Calculated properties

## Mg$_2$HgZn$_3$S$_6$ [P3m1, no. 156], In substituting for Zn (site 2 of 3), 1 out of 9
DFT-PBEsol results
lattice constant a: 3.939 Å
lattice constant c: 19.49 Å
mean distance from the doped site to its 4 nearest neighbours: 2.556 Å
change in volume per atom: 2.485 %